Simulation summary

AuCu3-type PuPd3 (Pm-3m)
functional: r2SCAN
DOS at EF with SOC: 1.34 per eV per atom

Sc2PtAu6 (C2/m)
functional: r2SCAN
DOS at EF with SOC: 0.37 per eV per atom